First-principles data

Crystal & Symmetry & Case & Method & Result \\
\hline
monoclinic C$_{6}$H$_{6}$AsBrO$_{3}$ & P2$_{1}$/c & - & r2SCAN+rVV10 & electrons per atom (filled shells, As 4p) 1.4; band centre from the valence band top (filled shells, As 4p) -5.40 eV; electrons per atom (filled shells, O 2p) 4.9; band centre from the valence band top (filled shells, O 2p) -3.23 eV; electrons per atom (filled shells, Br 4p) 5.0; band centre from the valence band top (filled shells, Br 4p) -1.77 eV \\
hexagonal TaNiRh & P6$_{3}$/mmc & - & r²SCAN & states at the Fermi level per eV per atom of its element (Ta 5d) 0.29; states at the Fermi level per eV per atom of its element (Ni 3d) 0.13; states at the Fermi level per eV per atom of its element (Rh 4d) 0.30 \\
CaCuZn & Pmma & - & r²SCAN & quadrupole coupling size (Cu) 21.3 MHz; highest NQR line (Cu) 10.7 MHz; field gradient Vzz (Zn) 5.66 ×10²¹ V/m²; field gradient's asymmetry (Zn) 0.17; quadrupole coupling size (Zn) 16.7 MHz; highest NQR line (Zn) 4.98 MHz \\
tetragonal Ti$_{7}$Bi & I4/mmm & - & r²SCAN & energy of formation -0.06 eV per atom \\
orthorhombic Sc$_{3}$Al$_{4}$ & Immm & - & r²SCAN & volume 19.3 Å³ per atom \\
tetragonal IrPd$_{3}$Zn$_{4}$ & P4/mmm & - & r²SCAN & energy of formation -0.51 eV per atom \\
orthorhombic RbP$_{7}$ & Pbcm & - & r2SCAN+rVV10 & volume 24.7 Å³ per atom \\
monoclinic Sc$_{4}$Mg$_{3}$Bi & C2/m & - & r²SCAN & states at the Fermi level 0.78 per eV per atom \\
La12Ni6Ge & Im-3 & - & r²SCAN & electrons outside the atoms per formula unit 0.44 \\
Mg2Ag2Zn5Al & P4/mbm & - & r²SCAN & field gradient Vzz (Mg) -1.98 ×10²¹ V/m²; field gradient's asymmetry (Mg) 0.18; quadrupole coupling size (Mg) 9.52 MHz; highest NQR line (Mg) 2.84 MHz; field gradient Vzz (Ag) 5.06 ×10²¹ V/m²; field gradient's asymmetry (Ag) 0.91 \\
trigonal Sr$_{3}$Sc$_{2}$IrO$_{9}$ & P$\bar{3}$m1 & - & HSE & calculated least direct gap 1.66 eV \\
rhombohedral Ir$_{3}$Te$_{2}$Se$_{6}$ & R$\bar{3}$ & - & r²SCAN & electrons per atom (filled shells, Ir 5d) 7.8; band centre from the Fermi level (filled shells, Ir 5d) -3.92 eV; electrons per atom (filled shells, Te 5s) 1.8; band centre from the Fermi level (filled shells, Te 5s) -13.22 eV; electrons per atom (filled shells, Te 5p) 3.9; band centre from the Fermi level (filled shells, Te 5p) -5.36 eV \\
monoclinic Rb$_{2}$PuSnTe$_{4}$ & P2/m & 119Sn Mössbauer spectrum & r2SCAN+rVV10 & field gradient Vzz (Sn) 2.45 ×10²¹ V/m² \\
Mo3PtGaN & P213 & - & r²SCAN & bulk modulus 275 GPa \\
triclinic Mn$_{5}$Cr$_{4}$O$_{12}$ & P$\bar{1}$ & - & r2SCAN+U & volume 10.9 Å³ per atom \\
hexagonal FrSnSb & P6$_{3}$mc & - & r2SCAN+rVV10 & hole mass (in the ab plane) 0.40 m_e; hole mass (along c) 0.11 m_e \\
orthorhombic SrPt$_{5}$Ga$_{3}$ & Cmcm & - & r²SCAN & reflectance (450 nm) 52 %; reflectance (550 nm) 55 %; reflectance (633 nm) 58 %; reflectance (650 nm) 57 % \\
rhombohedral Na$_{2}$Ag$_{3}$Cd & R$\bar{3}$m & - & r²SCAN & colour CIELAB (L*) 94; colour CIELAB (a*) -2; colour CIELAB (b*) 3; colour CIELAB (C*) 4 \\
tetragonal Zr$_{4}$SiTe$_{2}$ & I4/mcm & - & r²SCAN & field gradient Vzz (Zr) 4.60 ×10²¹ V/m²; field gradient's asymmetry (Zr) 0.68; quadrupole coupling size (Zr) 19.6 MHz; highest NQR line (Zr) 5.46 MHz; field gradient Vzz (Si) 4.13 ×10²¹ V/m²; field gradient's asymmetry (Si) 0.00 \\
tetragonal HoCuP$_{2}$ & P4/nmm & - & r²SCAN & resistivity times mean free path along worst axis 276 ×10⁻¹⁶ Ω m² \\
Y3Mg3Pt2Al & P-62m & - & r²SCAN & electrons per atom (filled shells, Y 4d) 2.2; band centre from the Fermi level (filled shells, Y 4d) -2.15 eV; electrons per atom (filled shells, Pt 5d) 9.1; band centre from the Fermi level (filled shells, Pt 5d) -3.37 eV; electrons per atom (filled shells, Al 3p) 3.3; band centre from the Fermi level (filled shells, Al 3p) -2.10 eV \\
orthorhombic CaCu$_{5}$P$_{2}$ & Immm & - & r²SCAN & interband ε2 (3 eV) 10; interband ε2 (5 eV) 7.1 \\
monoclinic RbAuTe$_{4}$ & C2/c & - & r2SCAN+rVV10 & calculated least direct gap 0.53 eV; calculated band gap with spin-orbit coupling 0.46 eV \\
trigonal KAgCeBr$_{6}$ & P$\bar{3}$1c & - & r2SCAN+rVV10 & electron density of states mass 38 m_e; effective density of conduction states at 300 K 5.9e+21 per cm³; distance to the next conduction band 0.00 eV; hole mass 17 m_e; hole density of states mass 17 m_e; effective density of valence states at 300 K 1.7e+21 per cm³ \\
monoclinic ZnIn$_{2}$TeS$_{3}$ & P2/m & - & r2SCAN+rVV10 & band centre from the valence band top (filled shells, Te 5s) -10.39 eV; electrons per atom (filled shells, Te 5p) 4.4; band centre from the valence band top (filled shells, Te 5p) -1.88 eV; electrons per atom (filled shells, S 3p) 4.8; band centre from the valence band top (filled shells, S 3p) -2.88 eV \\
SrAsF5 & Pbcm & - & HSE & calculated band gap 6.84 eV \\
trigonal NiTi$_{3}$S$_{6}$ & P$\bar{3}$1c & - & r²SCAN & net moment 0.03 μB per atom \\
rhombohedral Na$_{2}$LiScBr$_{6}$ & R3 & - & r2SCAN+rVV10 & mean electron mass 10.00 electron masses \\
orthorhombic MgSb & Pnma & - & r2SCAN+rVV10 & mean Bader charge (Mg) 1.57 e; mean Bader charge (Sb) -1.57 e \\
NbO2 & P-1 & - & r²SCAN & reflectance (450 nm) 17 %; reflectance (550 nm) 26 %; reflectance (633 nm) 26 %; reflectance (650 nm) 25 % \\
orthorhombic MnPt$_{2}$Al$_{8}$ & Immm & - & r²SCAN & states at the Fermi level per eV per atom of its element (Mn 3d) 0.48; states at the Fermi level per eV per atom of its element (Pt 5d) 0.16; states at the Fermi level per eV per atom of its element (Al 3p) 0.21 \\
Nd(OH)Se & P21/m & - & r²SCAN & electron mass (along b) 0.86 m_e; electron mass (normal to the ab plane) 1.2 m_e; electron mass (along a) 1.2 m_e \\